With r2SCAN+rVV10, we obtain for initially bare Pt(111), after adsorbing 7.5 H per nm² (0.80 nm² cell) (remark: from a provisional projection; r2SCAN+rVV10's magnetism here may be an artefact) a back-bond strength as mean ICOHP before modification, Pt–Pt bonds that stay intact at surface Pt bonding to 1 added H of -1.08 eV and a mean ICOHP of the intact Pt–Pt back bonds after modification, for surface Pt bonded to 1 added H of -0.99 eV.